First-principles data

Within PBEsol ΔSCF on r2SCAN+rVV10 geometries, an F atom (in F3Si; bonded to Si, and to Ti of the surface) of reacted SiF4 (split into F3Si (on O and Ti) and F (on Ti)) on clean anatase TiO2(101) (adsorbed at a surface density of 0.86 × 10¹⁴ per cm²) (remark: not checked against measurements; other products may be lower) is found to have a core-level F 1s binding-energy shift (relative to F bonded to Si in gaseous SiF4) of -1.92 eV. Within r2SCAN ΔSCF on r2SCAN+rVV10 geometries, an F atom (bonded to Mo, and to Ga of the surface; F-Mo 2.11 Å, F-surface Ga 2.04 Å; one of 2 alike) of intact adsorbed MoF6 on bare, unpassivated (10-10) GaN (adsorbed at a surface density of 1.01 × 10¹⁴ per cm²) (remark: not checked against measurements) is found to have a core-level F 1s binding-energy shift (relative to F bonded to Mo in gaseous MoF6) of -3.59 eV, an initial-state part of the F 1s shift (relative to F bonded to Mo in gaseous MoF6) of -2.01 eV and a final-state (screening) part of the F 1s shift (relative to F bonded to Mo in gaseous MoF6) of -1.58 eV.